DFT results

Y2BrCl2 in C2/m
functional: r2SCAN+rVV10
formation energy: -2.09 eV/atom

SbF3 (antimony trifluoride) in P212121
functional: DFT (r2SCAN)
formation energy: -2.48 eV/atom
expt.: SbF3 (Ama2): formation enthalpy = -909 kJ/mol (298 K)

B3N3Cl6 in R3
functional: r2SCAN+rVV10
formation energy: -0.71 eV/atom

La2Zn5Si in Cmcm
functional: DFT (r2SCAN)
formation energy: -0.50 eV/atom

Nb2Ni2Ru in P4/mbm
functional: DFT (r2SCAN)
formation energy: -0.22 eV/atom

SrAgAuAl2 in Imm2
functional: DFT (r2SCAN)
formation energy: -0.43 eV/atom

WFeB3 in Cmcm
functional: DFT (r2SCAN)
formation energy: -0.19 eV/atom

CeNiSiH2 in P63/mmc
functional: DFT (r2SCAN)
formation energy: -0.67 eV/atom